Calculated properties

We ran RPBE//rev-vdW-DF2 on the reaction AlHCl* → AlH* + Cl* on Ru(0001) and found that its activation energy (Ea) relative to the adsorbed reactant state is 1.06 eV.
We ran optB88-vdW//rev-vdW-DF2 on SiH* → H* + Si* on Mo(321) (remark: the same calculation in rev-vdW-DF2 missed its lab check) and found that its activation energy (Ea) relative to the adsorbed reactant state is 0.03 eV.